Calculated properties

Crystal; Space group; Case; Method; Remark; Result; expt.
CaCd3La2; P4/mmm, no. 123; on the lattice of CaLa2Zn3; HISS; -; computed band gap 0.00 eV; -
PtS6SnZr; P3m1, no. 156; -; GLLB-SC; -; computed band gap 1.41 eV; -
O4W2Zn; Fd-3m, no. 227; -2.25% biaxial strain in the (111) plane, other dimensions held; r²SCAN+SOC; -; computed band gap 0.00 eV; -
CoMo; P4/mmm, no. 123; -2% biaxial strain in the (001) plane; PET-OMat-S (machine-learned potential); -; "energy relative to the unstrained cell 14.27 meV/atom; mean in-plane stress, positive in tension -9.013 GPa"; -
Ag4BaGe2Si2Sr; Amm2, no. 38; +3% biaxial strain in the (001) plane; DFT-PBEsol; -; "density of states within about 0.2 eV of the Fermi level 0.348 states/eV per atom; mean in-plane stress, positive in tension 2.953 GPa"; -
Ag5GaSr; I-4m2, no. 119; -; DFT-PBEsol; -; volume 19.3 Å³ per atom; -
Sb4Si3; P63/m, no. 176; -; DFT-r2SCAN; without LO-TO splitting; highest zone-center phonon 345 cm⁻¹; -
HfPd2Pt; P4/mmm, no. 123; -; HSE12s; -; density of states within about 0.2 eV of the Fermi level 0.119 states/eV per atom; -
LuO4W; P2/c, no. 13; at 10 GPa; AM05; -; computed band gap 0.00 eV; -
CdMoN2; P63/mmc, no. 194; -; DFT (LDA); -; density of states within about 0.2 eV of the Fermi level 0.132 states/eV per atom; -
AlLiScZn; F-43m, no. 216; -; DFT-PBEsol; -; "density of states within about 0.2 eV of the Fermi level 0.382 states/eV per atom; mean Fermi velocity 5.716 10⁵ m/s; shear modulus (Hill average) 49.86 GPa; Young's modulus (Hill average) 122.0 GPa; elastic constant C11 116.0 GPa; elastic constant C12 52.29 GPa"; -
half-Heusler BiCoHf; F-43m, no. 216; -; N12; -; formation energy -0.41 eV per atom; -
AlCNSi; P3m1, no. 156; -1.6% uniaxial strain along [11-20]; DD-r²SCANH; -; computed smallest direct gap 5.897 eV; -
Au2BrI; P42cm, no. 101; -; HSE06+D3(BJ); doubtful: it relaxed to a cell whose proportions differ from the given one's by over 8%; computed smallest direct gap 2.621 eV; -
Hf5O6Zr; P-6, no. 174; -; DFT-HSE06; -; volume 12.5 Å³ per atom; -
alpha-quartz O2Si; P3221, no. 154; -1% biaxial strain in the (0001) plane; DFT-PBEsol; -; computed band gap 5.77 eV; unstrained O2Si (quartz, P3121): band gap = 9.0 eV (approximate)